First-principles data

## the transition state for diffusion of S into the Si-terminated tetragonal MoSi2(112) surface, 1.2 S atoms/nm², between its most stable site on the surface and that up to 2.15 Å deep
rev-vdW-DF2 results
remark: rough, as the saddle is mainly a motion of other atoms; the saddle leads to a state with a displaced host atom
smaller of the two sulfur normal-mode frequencies transverse to the reaction path with the host immobilized: 309 1/cm
frequency ν of the stiffer of the two S vibrations perpendicular to the diffusion path, host held fixed: 427 1/cm